reaction RuOF4(g) + 4/3 BH3(g) → Ru(s) + 4/3 BF3(g) + H2(g) + H2O(g) by rev-vdW-DF2 (remark: this method missed its lab check, putting depositions too far uphill) -> electronic reaction energy -10.26 eV, reaction free energy with each gas at 1 bar (200 °C) -10.65 eV, reaction free energy with each gas at 1 bar (300 °C) -10.76 eV, reaction free energy with each gas at 1 bar (400 °C) -10.86 eV
F solute at the fcc Rh Σ5 (001) twist boundary, sitting substitutionally on Rh positions, solute excess counted as 1.38 solute atoms per nm² by r2SCAN + Landauer transport (remark: this method missed its lab check on pure metals' clean boundaries; may not be converged) -> specific resistance added to the clean boundary's 0.036 fΩ m², specific resistance 0.434 fΩ m², mean electron reflection probability 50.8 %, Landauer conductance per area 1.171 ×10¹⁵ S/m²
RuCl3⁺ + NH2 + 2e⁻ channel in electron ionization of gas-phase RuCl3(NH2) by B2GP-PLYP-D3(BJ)//ωB97X-D3(BJ) (remark: not checked against measurements) -> thermochemical threshold energy at 0 K 11.98 eV
Al-terminated NiAl(100) with one Ni atom 1.4 Å below the surface replaced by Pt by r2SCAN+rVV10 on rescaled rev-vdW-DF2 geometries (remark: the same calculation in rev-vdW-DF2 missed its lab check on pure metals; the clean slab may be magnetic) -> substitution energy (Pt taken from solid Pt, Ni returned to ferromagnetic solid Ni) -0.67 eV
NbCl5(NH3) → NbCl4(NH3) + Cl (gas phase) by r2SCAN-D4//ωB97X-D3(BJ) (remark: not checked against measurements) -> bond dissociation energy at 0 K 3.21 eV
melt-quenched amorphous InGaZnO4 (quench rate 270 K/ps), O atom (bonded to 3 In and 1 Ga at 1.90 to 2.46 Å), quenched sample no. 6, free of defects by r2SCAN with semicore states (remark: such values missed their lab check; a learned potential made the glass) -> quadrupole coupling C_Q of ¹⁷O 2.19 MHz
OH-terminated α-cristobalite SiO2(101) (4.9 single silanols/nm²), etch step (*O)2(*S)SiF + HCl(g) → (*O)(*S)SiClF + *OH (HCl breaking the Si-O back bond; S in place of one of the site's O neighbours), 1.63 nm² slab cell by rev-vdW-DF2//r2SCAN+rVV10 (remark: not checked against measurements) -> adsorption energy before reaction (negative if bound) -0.31 eV, reaction energy (from the separated reactants to the product) 0.83 eV, reaction energy (from the separated reactants to the product, at the best site found) 0.24 eV
Si0.5Ge0.5(100)-(2×1), with one H on each dimer atom, etch step (*Ge)SiF3 + HF(g) → *GeH + SiF4(g) (HF breaking the last Si-Ge back bond; once the site has reacted with 2 HF), at a site where one Si atom starts bonded to F at 1.58, F at 1.59, F at 1.59, Ge at 2.37 Å, 1.22 nm² cell by transition-state theory on ωB97M-V//r2SCAN+rVV10 (remark: r2SCAN+rVV10 missed its lab check on barriers; one random arrangement of the alloy) -> log10 of the rate of crossing the barrier in s⁻¹ (from the gas at 1 Torr, per free site, 25 °C) -19.5, log10 of the rate of crossing the barrier in s⁻¹ (from the gas at 1 Torr, per free site, 250 °C) -10.1, log10 of the rate of crossing the barrier in s⁻¹ (from the gas at 1 Torr, per free site, 600 °C) -4.9, log10 of the rate constant of crossing the barrier in s⁻¹ (from the adsorbed state, 25 °C) -13.9, log10 of the rate constant of crossing the barrier in s⁻¹ (from the adsorbed state, 250 °C) -2.9
coincidence interface of Ru(0001) with Si-terminated 3C-SiC(111), 4:3 coincidence cell, rotation angle 30°, SiC strained by 1.4% and 1.4% by r2SCAN+rVV10 (remark: not checked against measurements; an idealized interface) -> work of cleaving inside the Ru, leaving its interfacial layer attached 5.92 J/m²
gas-phase reaction Sn(iPr)(NMe2)3 + H2O → Sn(iPr)(NMe2)2(OH) + HNMe2 by transition-state theory on PBE0-D3(BJ) (remark: not checked against measurements; the reactants first form a complex; the barrier from the reactants' complex may be much higher) -> log10 of the rate per molecule in s⁻¹ under 100 Pa of the co-reactant (200 °C) 2.3, log10 of the rate per molecule in s⁻¹ under 100 Pa of the co-reactant (300 °C) 2.3, log10 of the rate per molecule in s⁻¹ under 100 Pa of the co-reactant (400 °C) 2.4
diffusion of subsurface H toward the Al-terminated Al3Ti(110) surface, 1.4 H atoms per nm², from the lowest-energy site 2.15–4.3 Å below the surface to the lowest-energy site up to 2.15 Å below it, without tunneling by r2SCAN+rVV10 + harmonic transition-state theory on rescaled rev-vdW-DF2 geometries and vibrations (remark: not checked against measurements) -> log10 of the rate constant in s⁻¹ (200 °C) 10.4, log10 of the rate constant in s⁻¹ (300 °C) 10.8, log10 of the rate constant in s⁻¹ (400 °C) 11.1
amorphous Al2O3 surface with an OH density of 7.2 nm⁻², reaction [C6H6N]* + Ru(tmm)(CO)3 → [C6H6N]Ru(tmm)(CO)2* + CO (Ru(tmm)(CO)3 = tricarbonyl(trimethylenemethane)ruthenium) at a full inhibitor layer of aniline (bound by aniline + OH* → C6H6N* + H2O; 4.5 per nm²), in-plane cell area 1.11 nm² by optB88-vdW//r2SCAN+rVV10 (remark: not checked against measurements; from a constrained structure, not a true saddle; one patch of a glass that a learned potential made; the slab has a lower form) -> transition-state energy (relative to the separated reactants) 6.45 eV, activation barrier (from the adsorbed state) 7.07 eV